Computed values

non-crystalline InGaZnO$_{4}$, In atom (neighbours O at 2.11, 2.15, 2.17, 2.22, 2.27 and 2.29 Å; nearest metal In at 3.06 Å), defect-free, quenched sample 8 by DFT (r2SCAN) (remark: not checked against measurements; a learned potential made the glass) → In 1s binding energy shift in the initial-state approximation, relative to the In mean in the pristine film -0.12 eV